First-principles data

formula & space group & system & method & mixing enthalpy [meV/atom] & regular-solution interaction parameter [eV per shared site] & density [g/cm3] & relative volume deviation from Vegard's law [%] \\
\hline
Y$_{0.233}$Ba$_{0.767}$Si & Cmcm & random mixed crystal & r2SCAN & 101.8 & 1.139 & 4.41 & -0.2 \\
CoSn1.5Zr0.5 & I4/mcm & random alloy & r2SCAN & -120.8 & -0.966 & 8.61 & -0.5 \\